First-principles data

Pt4GeSi [C2/m], neutral Pt-on-Si antisite, 24-atom cell, from the pure elements by SevenNet-0 (machine-learned potential) (remark: doubtful) → formation energy 2.90 eV
nickel(II) sulfide [P-3m1, #164] by DFT-PBE → density of states within about 0.4 eV of the Fermi level 0.749 states/eV per atom
ordered Al0.5Ga0.5As [Cm, #8] by DFT (r2SCAN) → lattice constant a 14.89 Å, lattice constant b 4.002 Å, lattice constant c 6.925 Å, β of the conventional cell 117.7 °
Sb4S3SeTe2, neutral tellurium vacancy (6-fold site) in a sheet, 20-atom host supercell by DFT-PBEsol (remark: doubtful) → work function 4.57 eV
WSSe [P-3m1, #164], ultrathin sheet, 3-layer slab by DFT (LDA) (remark: doubtful) → electron affinity 4.51 eV
Ge3Si11C2 [Cm] by DFT-PBEsol → mean distance from Ge to its nearest neighbour 2.243 Å
ordered Si0.5Ge0.5O2 [P-421m, #113] by DFT-PBE → lattice constant a 4.354 Å, lattice constant c 5.611 Å, density 5.141 g/cm³, mean distance to the nearest neighbour 1.804 Å, shortest distance between two atoms 1.787 Å
TaW2Mo2 [C2/m, #12], (100) surface plane, t_film = 19.4 Å by DFT-PBEsol → surface energy 3.78 J/m2
gray arsenic, (11-20) surface plane, t_film = 9.5 Å by DFT-PBE → mean distance to the nearest neighbour 2.432 Å, distance between the film's outermost nuclei 7.333 Å, shortest distance between two atoms 2.360 Å
orthorhombic platinum silicide, gold atom occupying a platinum lattice site, 1 of 16 replaced by DFT (LDA) (remark: doubtful: it includes the strain energy of another functional's geometry) → substitution energy 1.84 eV
corundum-type Ti2O3 [R-3c], (0001) surface, 4.6 Å film by DFT-PBEsol → surface energy 1.30 J/m2
ordered GaSe0.5S0.5 [P63mc, #186], ultrathin sheet, 4-layer slab by DFT-PBE (remark: doubtful) → ionization potential 5.86 eV
NaLiTaNbO6 [R3, #146] by MACE-MPA-0 (machine-learned potential) → elastic constant C44 47.61 GPa, highest zone-centre vibration of the computed cell 896.1 cm⁻¹, energy of mixing from NaLiTa2O6 and NaLiNb2O6 in the R3 structure -0.747 meV/atom, Poisson's ratio (Hill average) 0.259, longitudinal speed of sound in a polycrystal 5.561 km/s, transverse speed of sound in a polycrystal 3.173 km/s
ordered Sc0.75Al0.25N [Pm-3m, #221] by hybrid DFT (HSE06) → calculated band gap 1.45 eV
InGa2Al2Sb5 [R3m, #160] by DFT-PBEsol (remark: without LO-TO splitting) → highest zone-center phonon 318 cm-1
gallium(II) sulfide [R3m, #160], ultrathin sheet, thickness 1 layer by PET-MAD-S 1.6+D3(BJ) (machine-learned potential) → cleavage energy 0.30 J/m2